Task: estimate the r2SCAN meta-GGA result for Sᵢ in hexagonal titanium aluminum carbide (Ti₄AlC₃) in P6₃/mmc.
Answer: binding energy of a single interstitial S atom 0.20 eV, relaxation volume Ω_rel of an interstitial sulfur atom 11.8 Å3 and change in total magnetic moment of the cell on adding one S atom 0.00 μ_B

Task: estimate the r2SCAN meta-GGA result for Sᵢ in L12 scandium trialuminide (remark: with the framework broken).
Answer: binding energy of a single interstitial S atom -2.07 eV